DFT results

- orthorhombic RbAlO2 (rubidium aluminum oxide) [Pbca]: r²SCAN shear modulus μ 43 GPa, Young's modulus of elasticity 108 GPa